Computed values

| Crystal | Space group | Case | Method | Remark | Result | experiment |
|---|---|---|---|---|---|---|
| Bi3SbSeTe5 | P1, #1 | titanium replacing bismuth (next to 1 Se and 5 Te), substituted fraction x = 1/9 | PBEsol0 | doubtful | calculated largest gap near EF 1.331 eV | - |
| InGaNSb | Cm, #8 | two-dimensional (2D) nanosheet, 2 layers thick | rVV10 | doubtful | energy of cleavage 0.6 J/m^2 | - |
| B2NP | R3m | neutral P vacancy, 28-atom cell | r2SCAN meta-GGA | - | net spin magnetisation per cell 0.999 μB | - |
| cadmium hafnium zirconium oxide (Cd2HfZrO6) | R3, #146 | - | r2SCAN meta-GGA | - | calculated electronic band gap 3.1 eV | - |
| Ru3Ni intermetallic | Pmmm, #47 | - | PET-OMat-S (machine-learned potential) | without LO-TO splitting | maximum zone-center phonon frequency (no LO-TO splitting) 225 cm⁻¹ | - |
| trigonal elemental selenium | - | - | PBE+D3(BJ) | - | a-axis lattice constant 4.044 Å; lattice parameter c 5.135 Å | a = 4.366, c = 4.954 Å (gray hexagonal) |
| WMoO6 | Pmc21 | sheet, 2 layers | rVV10 | doubtful | IP 7.8 eV | - |
| vacancy-ordered double perovskite caesium hafnium chloride(111) | - | 17.9 Å thick film | GGA-PBEsol | - | IP 6.8 eV | - |
| magnesium copper oxide (MgCuO3) | R-3, #148 | - | PBE+D3 | - | net magnetization 0.2 Bohr magnetons per atom | - |
| MnP-type PtGe | Pnma | (001) surface, 9.1 Å film | r2SCAN meta-GGA | - | ⟨dNN⟩ 2.484 Å; extent of the slab's atomic coordinates along the surface normal 8.378 Å; shortest interatomic distance d_min 2.447 Å | - |
| hafnium zirconium nitride (HfZrN2) | R-3m, #166 | - | r2SCAN meta-GGA | - | a-axis lattice constant 3.209 Å; lattice parameter c 15.86 Å | - |
| palladium nickel silicide (PdNiSi2) | Pmn21, #31 | - | MACE-MPA-0 (machine-learned potential) | without LO-TO splitting | maximum zone-center phonon frequency (no LO-TO splitting) 380 cm⁻¹ | - |